NbTa₅C₃ (Cm)
functional: DFT-PBE
mean bond length at the C site for 6-fold coordination: 2.190 Å

Hf8C5N (C222)
functional: DFT-PBE
mean bond length at the C site for 6-fold coordination: 2.297 Å

Nb₄Hf₂C₅ (C2)
functional: DFT-PBE
mean bond length at the C site for 6-fold coordination: 2.247 Å

Zr2Nb3SiCN3 (Cm)
functional: DFT-PBEsol
mean bond length at the C site for 6-fold coordination: 2.373 Å
mean bond length at the Si site for 6-fold coordination: 2.688 Å

Zr₃HfC₃N (Amm2)
functional: DFT-PBE
mean bond length at the C site for 6-fold coordination: 2.332 Å

Nb₄Ta₄CP₇ (Imm2)
functional: DFT-PBE
mean bond length at the C site for 6-fold coordination: 2.392 Å

Nb₃Ti₂HfC₆ (C2/m)
functional: DFT-PBEsol
mean bond length at the C site for 6-fold coordination: 2.215 Å